First-principles data

Formula  Symmetry  Case  Method  Remark  Result
Al  Fm-3m  Li_Al at the (111) CTB  RPBE on rescaled r2SCAN geometries (VASP)  not checked against measurements  segregation energy at the site closest to the fault plane (negative = bound) 0.041 eV; E_seg at the most stable site near the fault, negative for binding -0.024 eV
CH3CH(CH3)NCCH3 adsorbed on the Al/Ni-terminated NiAl(110) surface  -  -  r2SCAN+rVV10//rev-vdW-DF2  the same calculation in rev-vdW-DF2 missed its lab check  formation energy E_f with respect to gaseous CH4, NH3 and H2 4.12 eV